Calculated properties

Within DFT-r2SCAN, BaZnPF(102) surface (P4/nmm) is found to have an IP of 3.44 eV. Li4Nb2O5(110) surface (Cmmm) was studied in DFT-r2SCAN, where its IP equals 2.60 eV.